Calculated properties

When Nd2ZnO4 (P42/ncm) is calculated with r²SCAN, the formation enthalpy is -2.99 eV atom⁻¹.

We ran r²SCAN+rVV10 on BeCd$_{2}$CaTe$_{4}$ (I$\bar{4}$) and found that its mean atomic volume is 33.1 Å^3/atom.

We ran HSE06 on kotoite-type Mn$_{3}$B$_{2}$O$_{6}$ and found that its formation enthalpy is -2.25 eV atom⁻¹.

When CaCdInOHS$_{3}$ (R$\bar{3}$m) is calculated with r²SCAN with spin-orbit coupling, the Rashba contribution to the spin texture at the conduction band edge (r2SCAN) is 0.00 % and the ΔE$_{valley}$ (VBM, r2SCAN) is 0.000 meV.